Calculations on MnFePd3Pt3 in Amm2 with DFT (r2SCAN) yield a net magnetic moment μ of 1.17 μB per atom.
Calculations on Mo2W5Ta in Pm, no. 6 (under biaxial strain of +2% in the (010) plane) with DFT-PBEsol yield a longest W–neighbour distance in the first coordination sphere of 2.845 Å and an ε⊥ (normal to the (010) plane) of -1.674 %.
With DFT-PBEsol, we obtain for WMgCu2O6 in R3, no. 146 a maximum local spin moment of 0.631 μ_B.
Calculations on HfTi2TaO8 in Cmmm with CHGNet 0.3.0 (machine-learned potential) yield a cell volume per atom of 11.6 Å^3/atom.
Calculations on Al4PAsSb2 in P3m1, no. 156 (with the lattice vectors of Ga4PAsSb2) with hybrid DFT (HSE06) yield a calculated smallest valence-to-conduction band gap at the same k-point of 0.930 eV.
With MACE-MPA-0 (machine-learned potential), we obtain for Zn5HgS5Te in P3m1, no. 156 a bulk elastic modulus of 59 GPa.
Calculations on Zn7S4Se3 in R3m, no. 160 (ordered R3m structure with 43% unlike-atom pairs) with DFT (LDA) yield a ΔE relative to the R3m ordered structure (29% unlike pairs) of 0.132 meV atom⁻¹.
Calculations on ordered Ta0.25Nb0.75W in Cmmm, no. 65 with PET-MAD-S 1.6 (machine-learned potential) (remark: without LO-TO splitting) yield a highest optical phonon frequency at Γ of 192 cm⁻¹.